Calculated properties

parallel (P) GaSe-type AlSe on ZrS₂, stacked AbC BccB from bottom to top, sites lettered from the bottom, anions in capitals, strained to a common lattice by HSE06-D3(BJ) on r2SCAN+rVV10 geometries (remark: not checked against measurements; sensitive to the layer spacing, which this method didn't relax) -> energy relative to AbC AbbA stacking 20.26 meV per unit cell
bilayer of GaSe-type GaInSe2 (Se-In-Ga-Se from the bottom) on SnSe2 with its upper layer shifted 5/6 of the cell's long diagonal from AbC CaaC stacking, sites lettered from the bottom, anions in capitals, strained to a common lattice, AbC AbbA is at 1/3 by r2SCAN+rVV10 (remark: not checked against measurements) -> energy relative to AbC AbbA stacking 48.36 meV per unit cell, distance from the top atomic plane of the lower layer to the bottom atomic plane of the upper layer 3.574 Å, Δφ (electrostatic potential in vacuum, above minus below) 286.6 mV
bilayer of GaSe-type Ga2SSe (S-Ga-Ga-Se from the bottom) on HfS2 with its upper layer shifted 5/6 of the cell's long diagonal from AbC CaaC stacking, sites lettered from the bottom, anions in capitals, strained to a common lattice, AbC AbbA is at 1/3 by r2SCAN+rVV10 (remark: not checked against measurements) -> energy relative to AbC AbbA stacking 46.19 meV per unit cell, distance from the top atomic plane of the lower layer to the bottom atomic plane of the upper layer 3.459 Å, Δφ (electrostatic potential in vacuum, above minus below) 276.3 mV
parallel bilayer of GaSe-type AlSe on PtSe2 in AbC CaaC stacking, sites lettered from the bottom, anions in capitals, strained to a common lattice by DFT-LDA (remark: not checked against measurements) -> energy relative to AbC AbbA stacking 65.86 meV per unit cell, distance from the top atomic plane of the lower layer to the bottom atomic plane of the upper layer 3.735 Å, Δφ (electrostatic potential in vacuum, above minus below) 112.4 mV
parallel bilayer of GaSe-type InS on ZrSe2 in AbC CaaC stacking, sites lettered from the bottom, anions in capitals, strained to a common lattice by r2SCAN+rVV10 (remark: not checked against measurements) -> energy relative to AbC AbbA stacking 81.27 meV per unit cell, distance from the top atomic plane of the lower layer to the bottom atomic plane of the upper layer 3.714 Å, Δφ (electrostatic potential in vacuum, above minus below) 76.4 mV
a bilayer of GaSe-type GaInS2 (S-In-Ga-S from the bottom) on PtSe2 in AbC BccB stacking, sites lettered from the bottom, anions in capitals, strained to a common lattice by DFT-LDA (remark: not checked against measurements) -> energy relative to AbC AbbA stacking 6.87 meV per unit cell, distance from the top atomic plane of the lower layer to the bottom atomic plane of the upper layer 2.920 Å, Δφ (electrostatic potential in vacuum, above minus below) 374.4 mV, frequency of the shearing vibration between rigid layers 14.1 cm^-1, rigid-layer compressional mode frequency 28.8 cm^-1
bilayer of GaSe-type GaInS2 (S-Ga-In-S from the bottom) on SnS2 with its upper layer shifted 5/12 of the cell's long diagonal from AbC CaaC stacking, sites lettered from the bottom, anions in capitals, strained to a common lattice, AbC AbbA is at 1/3 by r2SCAN+rVV10 (remark: not checked against measurements) -> energy relative to AbC AbbA stacking 9.11 meV per unit cell, distance from the top atomic plane of the lower layer to the bottom atomic plane of the upper layer 3.156 Å, Δφ (electrostatic potential in vacuum, above minus below) -403.5 mV
bilayer of GaSe-type GaInS2 (S-In-Ga-S from the bottom) on ZrS2 midway between AbC AbbA and AbC BccB stacking, sites lettered from the bottom, anions in capitals, strained to a common lattice by r2SCAN+rVV10 (remark: not checked against measurements) -> energy relative to AbC AbbA stacking 17.71 meV per unit cell, distance from the top atomic plane of the lower layer to the bottom atomic plane of the upper layer 3.167 Å, Δφ (electrostatic potential in vacuum, above minus below) 439.3 mV